{"formula": "SrCaIrZn", "sg": "R3m, No. 160", "xc": "r2SCAN+rVV10", "strain ε of the layer when freed from the bulk [%]": 0.6, "layer-to-layer distance in the crystal [Å]": 7.47, "closest interlayer contact distance [Å]": 4.45}
{"formula": "TaSe", "sg": "R3̄m, No. 166", "xc": "r2SCAN+rVV10", "strain ε of the layer when freed from the bulk [%]": -0.2, "layer-to-layer distance in the crystal [Å]": 8.79, "closest interlayer contact distance [Å]": 3.72}
{"formula": "Sb₃Se₄", "sg": "R3̄m, No. 166", "xc": "r2SCAN+rVV10", "strain ε of the layer when freed from the bulk [%]": -0.3, "layer-to-layer distance in the crystal [Å]": 12.40, "closest interlayer contact distance [Å]": 3.59}
{"formula": "Ni₃P₂Se₈", "sg": "P3̄m1, No. 164", "xc": "r2SCAN+rVV10", "strain ε of the layer when freed from the bulk [%]": -3.0, "layer-to-layer distance in the crystal [Å]": 6.93, "closest interlayer contact distance [Å]": 3.16}
{"formula": "MoTeS", "sg": "P63mc", "xc": "r2SCAN+rVV10", "strain ε of the layer when freed from the bulk [%]": 0.0, "layer-to-layer distance in the crystal [Å]": 6.58, "closest interlayer contact distance [Å]": 3.76}
{"formula": "La₃P₂", "sg": "R3̄m, No. 166", "xc": "r2SCAN+rVV10", "strain ε of the layer when freed from the bulk [%]": -0.7, "layer-to-layer distance in the crystal [Å]": 10.13, "closest interlayer contact distance [Å]": 4.17}
{"formula": "Ga₂Nb₃S₆", "sg": "R32, No. 155", "xc": "r2SCAN+rVV10", "strain ε of the layer when freed from the bulk [%]": 0.0, "layer-to-layer distance in the crystal [Å]": 7.79, "closest interlayer contact distance [Å]": 3.47}
{"formula": "nickel ditelluride (NiTe₂)", "sg": "P3̄m1, No. 164", "xc": "r2SCAN+rVV10", "strain ε of the layer when freed from the bulk [%]": -3.1, "layer-to-layer distance in the crystal [Å]": 5.29, "closest interlayer contact distance [Å]": 3.49}
{"formula": "Sr₂CoIrSi₂", "sg": "P4̄m2, No. 115", "xc": "r2SCAN+rVV10", "strain ε of the layer when freed from the bulk [%]": 0.0, "layer-to-layer distance in the crystal [Å]": 8.86, "closest interlayer contact distance [Å]": 4.46}
{"formula": "Ba2MgAg", "sg": "R3m", "xc": "r2SCAN+rVV10", "strain ε of the layer when freed from the bulk [%]": 0.0, "layer-to-layer distance in the crystal [Å]": 8.43, "closest interlayer contact distance [Å]": 4.76}
{"formula": "Y₃ScO₄Br₄", "sg": "Amm2, No. 38", "xc": "r2SCAN+rVV10", "strain ε of the layer when freed from the bulk [%]": -0.3, "layer-to-layer distance in the crystal [Å]": 8.26, "closest interlayer contact distance [Å]": 3.84}
{"formula": "Nb₂CSe₂", "sg": "P3̄m1, No. 164", "xc": "r2SCAN+rVV10", "strain ε of the layer when freed from the bulk [%]": 0.0, "layer-to-layer distance in the crystal [Å]": 9.08, "closest interlayer contact distance [Å]": 3.72}